| compound | space group | system | theory | result |
|---|---|---|---|---|
| ThPd4Al8 | I4/mmm | - | DFT (PBEsol) | density of states within about 0.4 eV of the Fermi energy 0.343 states/eV per atom |
| gold sesquioxide (Au$_{2}$O$_{3}$) | Fdd2 | neutral vacant O site (Vac$_\text{O}$) (2-fold site), Au-rich environment, 30 atoms per supercell | PET-OMAD-S+D3(BJ) (machine-learned potential) | formation energy 0.99 eV |